Simulation summary

r2SCAN+rVV10 predicts that Na2TeCl5 (Cmcm) has an absorptive part of the interband relative permittivity at 0.5 eV of 0.00, an absorptive part of the interband relative permittivity at 0.75 eV of 0.00, an absorptive part of the interband relative permittivity at 1 eV of 0.01, an absorptive part of the interband relative permittivity at 1.25 eV of 0.05, an absorptive part of the interband relative permittivity at 1.5 eV of 0.07 and an absorptive part of the interband relative permittivity at 2 eV of 0.07.
r2SCAN meta-GGA gives Sc₆CuAg₅ (Immm) an absorptive part of the interband relative permittivity at 0.5 eV of 71, an absorptive part of the interband relative permittivity at 0.75 eV of 19, an absorptive part of the interband relative permittivity at 1 eV of 7.8, an absorptive part of the interband relative permittivity at 1.25 eV of 7.9, an absorptive part of the interband relative permittivity at 1.5 eV of 7.0 and an absorptive part of the interband relative permittivity at 2 eV of 6.1.